| Crystal | Symmetry | System | Functional | Remark | Computed widest DOS gap near the Fermi level E_F [eV] | Computed ε(lowest unoccupied) − ε(highest occupied) [eV] |
|---|---|---|---|---|---|---|
| GeSi2 | Cm, #8 | neutral Si-site vacancy (site 3 of 8), 36 atoms/cell | HSE06 | doubtful: the step to a band edge, which was taken from another method's bands, may not hold here | 0.225 | 0.000 |